crystal & symmetry & theory & remark & enthalpy of formation [eV/atom] & experimental value \\
\hline
Sn₂Ge₂SSe₃ & R3m & DFT-HSE06 & - & -0.3 & - \\
Ag₅Ca & F-43m & r²SCAN-L & - & -0.1 & - \\
RbCs₅Cl₂Br₄ & C2/m & MACE-MPA-0 (machine-learned potential) & - & -2.0 & - \\
AlTi₃N₄ & Pm-3m & DFT-HSE06 & doubtful: it includes the strain energy of another functional's geometry & -1.6 & - \\
AgBSiO4 & I-4 & r²SCAN+rVV10 & doubtful: it includes the strain energy of another functional's geometry & -2.3 & - \\
TiPd2Zn3 & P4mm & mBEEF & doubtful: it includes the strain energy of another functional's geometry & -0.4 & - \\
MoSi2-type Au₂Al & I4/mmm & DFT-HSE06 & - & -0.3 & Au2Al (γ): formation enthalpy = -104.7 kJ/mol, or -0.3617 eV/atom \\
RuTi₄ & I4/m & PET-MAD-S 1.6 (machine-learned potential) & - & -0.4 & - \\
Cu₃PSe₄ & P-43m & DFT-PBEsol & - & -0.1 & - \\
Sn₄Au₂Pd & R-3m & DFT-r2SCAN & - & -0.2 & - \\
Sn₂TiSe₆ & C2/m & DFT-r2SCAN & doubtful: it includes the strain energy of another functional's geometry & -0.7 & - \\
Zn₂LaMgGe₂ & P-3m1 & SCAN & doubtful: it includes the strain energy of another functional's geometry & -0.5 & - \\